[r2SCAN+rVV10//rev-vdW-DF2] SiClI₃ adsorbed on the Si-terminated Mo₃Si(110) surface (remark: the same calculation in rev-vdW-DF2 missed its lab check on binding energies; some starts fell apart, so it may be short-lived): Gibbs adsorption energy within the harmonic approximation at 200 °C and 10 Pa = -0.98 eV, Gibbs adsorption energy within the harmonic approximation at 300 °C and 10 Pa = -0.70 eV, Gibbs adsorption energy within the harmonic approximation at 400 °C and 10 Pa = -0.44 eV
[r2SCAN+rVV10] bare W(110), reaction [C6H4N3]H* + HfCp(NMe2)3 → [C6H4N3]Hf(C5H5)(NMe2)2* + HNMe2 (HfCp(NMe2)3 = (cyclopentadienyl)tris(dimethylamido)hafnium) at a full inhibitor layer of benzotriazole (bound by benzotriazole → C6H5N3*; 2.0 per nm²), 1.48 nm² cell (remark: not checked against measurements; a spectator ligand has slipped on or left its metal; from a constrained structure, not a true saddle): energy of the transition state with respect to the separated reactants = -0.12 eV, activation barrier relative to the adsorbed state = 1.13 eV
[harmonic transition-state theory on rev-vdW-DF2] bond scission of adsorbed MoH(CO) that gives Mo(CO)* and H* on molybdenum (110) (remark: this method missed its lab check on barriers): base-10 logarithm of the forward reaction rate constant in s⁻¹ at 200 °C = 8.8, base-10 logarithm of the forward reaction rate constant in s⁻¹ at 300 °C = 9.6, base-10 logarithm of the forward reaction rate constant in s⁻¹ at 400 °C = 10.2, 300 °C reverse rate constant per site at unit coverages, log10(k/s⁻¹) = 11.1
[B2GP-PLYP-D3(BJ)//ωB97X-D3(BJ)] Sn(OH)(g) dissociating to Sn(g) and OH(g) (remark: not checked against measurements; an atom's spin-orbit lowering may be too small): bond strength (BDE, 0 K) = 3.73 eV
[LC-ωPBE-D3(BJ)/SMD//B3LYP-D4] the aqueous cleavage of the Si-O bond of Si(OSiH3)2F-OSiH3 (a cluster model of SiO2) by OH⁻ with N(CH3)4⁺, 3 further explicit waters, etchant at 1 mol/L, its parts already together, associative path (remark: this method missed its lab check): free energy of activation ΔG_act (25 °C, max. rise from reactants or any prior minimum) = 47.2 kJ/mol, common logarithm of the transition-state theory (TST) rate per bond per second with 1 molar pre-associated etchant at 25 °C = 4.5
[r2SCAN+rVV10 with PBEsol's Born charges and ε∞] Ti-site co-substituted SrTiO₃ perovskite (1 In + 1 Ta, 8-f.u. cell), lowest arrangement found, stress-free, space group P1, pseudocubic axes a ≤ b ≤ c, single domain at 0 K and fixed strain (remark: this method missed its lab check; a very soft mode makes the permittivity uncertain along one axis; functionals give different space groups; the cell is polar, so this may be a frozen ferroelectric's response; omits the quantum motion that keeps real SrTiO3 non-polar): lowest principal static k-value = 58.3, second-largest eigenvalue of the total (electronic + ionic) dielectric tensor = 180, maximum static dielectric eigenvalue ε_max = 281
[r2SCAN+rVV10] organosilicate glass (SiCOH) with two methyl groups to three Si (modelled as Si27C18O45H54), reaction Si-O + HF → Si-F + H-O of one molecule with one Si-O bond, at one 1.61 Å bond picked as typical, with the attacked Si bonded to 4 O, and the leaving O to 2 Si at an angle of 145° to the bond, at the transition state (remark: the glass is a bond-switching model; the highest of 2 saddles): QTAIM charge of the attacked Si center = 3.28 e, q_Bader(leaving O) = -1.56 e, Bader charge q of the F from the incoming molecule = -0.82 e, net Bader charge on the transferring H = 0.69 e
[r2SCAN+rVV10//rev-vdW-DF2] surface reaction PF₂* → PF* + F* on the Si-terminated IrSi(011) surface (axes b < a < c) (remark: not checked against measurements): reaction energy at infinite separation of the adsorbed species = -0.95 eV
[HSE06 on r2SCAN geometries] a-In–Ga–Zn–O with cation ratio In:Ga:Zn = 1:1:2, O atom (bonded to 1 In, 2 Ga and 1 Zn at 1.87 to 2.28 Å), defect-free, quenched sample 5 (remark: such values missed their lab check; a learned potential made the glass): ¹⁷O QCC (C_Q) = 1.75 MHz
[RPBE//r2SCAN+rVV10] fluorinated α-Al₂O₃(0001) with 10.2 F/nm², ligand transfer F* + Al(CH3)3 → CH3* + AlF(CH3)2, which hands CH3 to a top Al atom (originally bonded to 2 O and 2 F), 1.37 nm² cell (remark: r2SCAN+rVV10 missed its lab check on barriers; a higher saddle may lie on the way; the saddle may be that of another motion; the starting site has a lower form): Ea from the adsorbed state = 0.11 eV, ETS − E_separated reactants = -0.29 eV, reverse activation energy from the adsorbed products = 0.15 eV, overall barrier height with desorption, max(Ej − Ei) for state j after state i = 0.11 eV
[RPBE-D3//r2SCAN+rVV10] atomic F adsorbed on bare monoclinic ZrO2(-111), coverage 0.75 per nm² (remark: not checked against measurements): E_slab+ads − E_slab − E_ads,free = -2.74 eV, adsorption energy E_ads, with ½ E(F₂) as the adsorbate reference = -1.76 eV
[HSE06 on r2SCAN+rVV10 geometries] 180° domain wall on the (213̄0) plane in wurtzite SiC, an IDB* with a kink every 2½ cells, whose step moves those kinks, at +4% biaxial strain across the polar axis (remark: not checked against measurements): domain wall energy per unit area = 438.2 mJ/m², energy barrier for domain-wall motion by one step, per unit area = 335.1 mJ/m²
[transition-state theory on r2SCAN+rVV10] β-phase Si₃N₄(0001) covered by 6.0 OH and 6.0 NH per nm², reaction N-H* + HfCl4 → N-HfCl3* + HCl, 1.50 nm² cell, gas at 10 Pa (remark: this method missed its lab check on sticking probabilities; a higher saddle may lie on the way; a lower path may exist; includes a surface proton's move; other bonds change too; the slab has a lower form; with estimated vibrations): log10 of net reaction events per site per second at 150 °C, disregarding competing reactions = -17.6, log10 of net reaction events per site per second at 250 °C, disregarding competing reactions = -12.1, log10 of net reaction events per site per second at 350 °C, disregarding competing reactions = -9.9, log10 of net reaction events per site per second at 450 °C, disregarding competing reactions = -8.6
[HSE06 on r2SCAN+rVV10 geometries] perovskite (SrTiO₃)_8 containing 3 Sr-site Y and 3 Ti-site Al, one quasi-random cell, stress-free, space group P1 (remark: not checked against measurements): computed bandgap energy = 3.80 eV
[PBE0-D3(BJ)//ωB97X-D3(BJ)] the gas-phase dissociation AlCpH2 → AlH2 + Cp (remark: not checked against measurements): bond strength (BDE, 0 K) = 3.34 eV
[r²SCAN] amorphous form of Ga₂O₃, Ga atom (bonded to 5 O at 1.87 to 1.99 Å), defect-free, quenched sample 2 (remark: such values missed their lab check; a learned potential made the glass): C_Q (e²qQ/h) of ⁷¹Ga = -7.6 MHz, electric-field-gradient (EFG) asymmetry η = 0.85
[r2SCAN+rVV10 + transition-state theory with a kT/h prefactor] vacant O site near the interface of amorphous Al₂O₃ on bixbyite-phase In₂O₃(001), 4.7 Å into the bixbyite In2O3 from interface 1, total charge 0, reaction: the O vacancy + H2 → 2 H on its cations (remark: one path at one site in one model; an end point may not be fully relaxed; not checked against measurements): log10(k_reverse [s⁻¹]) at 125 °C, incl. ZPE = -2.8, log10(k_reverse [s⁻¹]) at 400 °C, incl. ZPE = 3.8
[binary-encounter-Bethe (BEB) theory on Hartree-Fock orbitals with an ωB97M-V threshold] gaseous TeO2F, name: fluorodioxotellurium (remark: not checked against measurements): electron-impact TICS at 12 eV = 0.0338 Å², electron-impact TICS at 15 eV = 0.363 Å², electron-impact TICS at 20 eV = 1.47 Å², electron-impact TICS at 30 eV = 3.66 Å², electron-impact TICS at 50 eV = 5.87 Å², electron-impact TICS at 70 eV = 6.69 Å²
[HSE06] Si2N2O (Cmc21), O on N's site, charge -2, spin 1/2, about C1 symmetry, nucleus: Si with 1 O at 1.64 Å and 3 N at 1.71 to 1.73 Å, 3.17 Å from the atom with the most spin (remark: this charge is never the stable one; the isotropic part lacks core polarization): isotropic hyperfine interaction with the ²⁹Si nucleus = -47.3 MHz, anisotropic HF interaction constant b for ²⁹Si (defined by A∥ = a + 2b) = -2.56 MHz
[RPBE] Ti substituting for Al at the Σ5 (310)[001] symmetric tilt grain boundary in CsCl-type NiAl, one solute atom per 0.78 nm² (remark: not checked against measurements): energy change on moving the solute from a substitutional site in bulk NiAl to the most stable segregation site = -0.23 eV
[harmonic transition-state theory on RPBE//rev-vdW-DF2] step HI* + Cl* → HCl* + I* on the (0001) facet of Co: lg(kf/s⁻¹) at 200 °C, site-normalised, unit coverages = 11.9, lg(kf/s⁻¹) at 300 °C, site-normalised, unit coverages = 11.9, lg(kf/s⁻¹) at 400 °C, site-normalised, unit coverages = 12.0, 300 °C reverse rate constant per site at unit coverages, log10(k/s⁻¹) = 7.1
[optB88-vdW//r2SCAN+rVV10] clean TiN (100) facet, reaction RuCp2 → C10H9Ru* + H* (by C-H scission, with the H going to the surface's N; RuCp2 = bis(cyclopentadienyl)ruthenium) at a full inhibitor layer of aniline (bound by aniline → C6H6N* + ½ H2; 4.5 per nm²), 1.78 nm² cell (remark: not checked against measurements; from a constrained structure, not a true saddle): energy of the transition state with respect to the separated reactants = 4.24 eV, ETS(inhibited) − ETS(uninhibited), each at its best site = 3.93 eV
[r2SCAN+rVV10//rev-vdW-DF2] C-covered CoSi₂(111) surface with Si termination (atomic C adlayer), 1.12 nm² cell (remark: not checked against measurements; the surface itself rearranges; lies above a mixture of thinner and denser layers in rev-vdW-DF2): average formation energy per adsorbate with respect to CH₄ and H₂ gases, 3.6 adsorbates/nm² = 2.85 eV, average formation energy per adsorbate with respect to CH₄ and H₂ gases, 5.4 adsorbates/nm² = 2.87 eV, average formation energy per adsorbate with respect to CH₄ and H₂ gases, 8.1 adsorbates/nm² = 2.78 eV
[r2SCAN+rVV10 on r2SCAN geometries] single La impurity atom in H-free SiOC glass with 9% C, mean over cells' lowest sites (remark: not checked against measurements; the glass is a bond-switching model): donor level (1+/0) above Ev = 4.00 eV